Calculations on delafossite CuTaN2 [R-3m] with LAK yield an energy of formation of -0.8 eV/atom.

Calculations on AlTaO4 [Cmmm] with r2SCAN meta-GGA (remark: doubtful: it includes the strain energy of another functional's geometry) yield an energy of formation of -3.2 eV/atom.

With DFT-LDA, we obtain for Ga2SiO5 [Pnma] (remark: doubtful: it includes the strain energy of another functional's geometry) an energy of formation of -2.5 eV/atom.

With SCAN, we obtain for InAlCdO4 [R3m] (remark: doubtful: it includes the strain energy of another functional's geometry) an energy of formation of -2.2 eV/atom.